DFT results

Within DFT (r2SCAN), cubic ordered Mg0.75Hg0.25Se [P-43m] (ε_biax = +2.4% in the (111) plane, all other strains zero) is found to have a mean NN distance of 2.616 Å, a shortest Se nearest-neighbour distance of 2.599 Å and a distance from Se to its farthest first-shell neighbor of 2.725 Å.

monoclinic PbZnSe2 [Cm] (fixed CdZnSe2 cell) was studied in hybrid DFT (HSE06), where its mean NN distance equals 2.515 Å and its average nearest-neighbor distance at the 4-coordinate Pb site equals 2.948 Å.